First-principles data

ωB97M-V//ωB97X-D3(BJ) predicts that the protonolysis reaction HfF₄(g) + HBr(g) → HfBrF₃(g) + HF(g) (remark: this method missed its lab check on transition metals' reaction enthalpies) has a ΔH of reaction at 298 K of 25.6 kJ mol⁻¹, a ΔG_r at 1 bar and 100 °C of 22.7 kJ mol⁻¹, a ΔG_r at 1 bar and 200 °C of 22.1 kJ mol⁻¹, a ΔG_r at 1 bar and 300 °C of 21.6 kJ mol⁻¹ and a ΔG_r at 1 bar and 400 °C of 21.0 kJ mol⁻¹.
r2SCAN-D4//ωB97X-D3(BJ) predicts that the gas-phase protolysis Pt(CH3)2(cod) + H2O2 → Pt(CH3)(OOH)(cod) + CH4 (cod: 1,5-cyclooctadiene) (remark: the same calculation in ωB97M-V missed its lab check on transition metals' reaction enthalpies) has a ΔH of reaction at 298 K of -68.0 kJ mol⁻¹.
PW6B95-D3(BJ)//ωB97X-D3(BJ) predicts that the gas-phase ligand exchange WO(CH3)3Cl + Al(CH3)3 → WO(CH3)4 + Al(CH3)2Cl (remark: not checked against measurements) has a ΔH of reaction at 298 K of -1.4 kJ mol⁻¹.
r2SCAN-D4//ωB97X-D3(BJ) predicts that the gas-phase ligand-exchange reaction Nb(CH₃)₃Cl₂ + Zn(C₂H₅)₂ → Nb(C₂H₅)(CH₃)₃Cl + Zn(C₂H₅)Cl (remark: not checked against measurements) has a ΔH of reaction at 298 K of 19.6 kJ mol⁻¹.
r2SCAN-D4//ωB97X-D3(BJ) gives the gas-phase ligand exchange WH3(O)F + AlH3 → WH4(O) + AlH2F (remark: not checked against measurements) a ΔH of reaction at 298 K of 15.3 kJ mol⁻¹.
PBE0-D3(BJ)//ωB97X-D3(BJ) predicts that the gas-phase protolysis Rh(CH2CHCHCH2)Cp + HI → Rh(CH₂CHCHCH₂)I + CpH (remark: the same calculation in ωB97M-V missed its lab check on transition metals' reaction enthalpies) has a ΔH of reaction at 298 K of 61.4 kJ mol⁻¹.
ωB97M-V//ωB97X-D3(BJ) gives the gas-phase ligand-exchange reaction VCl₄ + BH₃ → VHCl₃ + BH₂Cl (remark: not checked against measurements) a ΔH of reaction at 298 K of 21.5 kJ mol⁻¹, a ΔG_r at 1 bar and 100 °C of 5.6 kJ mol⁻¹, a ΔG_r at 1 bar and 200 °C of 1.4 kJ mol⁻¹, a ΔG_r at 1 bar and 300 °C of -2.8 kJ mol⁻¹ and a ΔG_r at 1 bar and 400 °C of -7.0 kJ mol⁻¹.
PBE0-D3(BJ)//ωB97X-D3(BJ) predicts that the gas-phase protolysis GeCl2(NH2)2 + NH3 → GeCl(NH2)3 + HCl has a ΔH of reaction at 298 K of 57.9 kJ mol⁻¹.
r2SCAN-D4//ωB97X-D3(BJ) (ωB97X-V for some structures) gives the gas-phase oxygen transfer MoCp(CO)(NO) + N2O → MoOCp(CO)(NO) + N2 (remark: the same calculation in ωB97M-V missed its lab check on transition metals' reaction enthalpies) a ΔH of reaction at 298 K of -267.9 kJ mol⁻¹.
PW6B95-D3(BJ)//ωB97X-D3(BJ) gives the gas-phase ligand-exchange reaction WF₆ + In(CH₃)₃ → W(CH₃)F₅ + In(CH₃)₂F (remark: not checked against measurements) a ΔH of reaction at 298 K of 48.2 kJ mol⁻¹.
ωB97M-V//ωB97X-D3(BJ) predicts that the gas-phase protolysis Sc(Me-amd)3 + CH3OH → Sc(Me-amd)2(CH3O) + HMe-amd (HMe-amd: N,N'-dimethylacetamidine, Me-amd: N,N'-dimethylacetamidinate) (remark: this method missed its lab check on transition metals' reaction enthalpies) has a ΔH of reaction at 298 K of 6.2 kJ mol⁻¹, a ΔG_r at 1 bar and 100 °C of -14.6 kJ mol⁻¹, a ΔG_r at 1 bar and 200 °C of -20.3 kJ mol⁻¹, a ΔG_r at 1 bar and 300 °C of -25.9 kJ mol⁻¹ and a ΔG_r at 1 bar and 400 °C of -31.6 kJ mol⁻¹.
PBE0-D3(BJ)//ωB97X-D3(BJ) gives the gas-phase ligand exchange Al(CH3)2Cl + SiH2I2 → Al(CH3)2I + SiH2ClI (remark: not checked against measurements) a ΔH of reaction at 298 K of 0.1 kJ mol⁻¹.
CCSD(T)//ωB97X-D3(BJ) gives the protonolysis reaction RuHF₄(g) + H₂(g) → RuH₂F₃(g) + HF(g) (remark: the same calculation in ωB97M-V missed its lab check on transition metals' reaction enthalpies; a species has a lower, rearranged form; a species is a high-lying doublet, not what would really form) a ΔH of reaction at 298 K of 76.6 kJ mol⁻¹.
PW6B95-D3(BJ)//ωB97X-D3(BJ) gives the gas-phase abstraction reaction of RhH(PF₃)₄ with CH₃ to give Rh(PF₃)₄ and CH₄ (remark: the same calculation in ωB97M-V missed its lab check on transition metals' reaction enthalpies) a ΔH of reaction at 298 K of -130.2 kJ mol⁻¹.
r2SCAN-D4//ωB97X-D3(BJ) predicts that the gas-phase ligand exchange PtCl2(CO)2 + Al(N(CH3)2)3 → Pt(N(CH3)2)Cl(CO)2 + Al(N(CH3)2)2Cl (remark: not checked against measurements) has a ΔH of reaction at 298 K of -3.4 kJ mol⁻¹.
PBE0-D3(BJ)//ωB97X-D3(BJ) gives the gas-phase reaction Ru(EtCp)(dmpd) + SiH(NH2)3 → RuH(EtCp) + Si(NH2)3(CH(C(CH2)(CH3))2) (second reactant: a molecular model of a hydride on nitride; surface modeled: silicon nitride; dmpd: 2,4-dimethylpentadienyl) (remark: not checked against measurements) a ΔH of reaction at 298 K of 294.6 kJ mol⁻¹.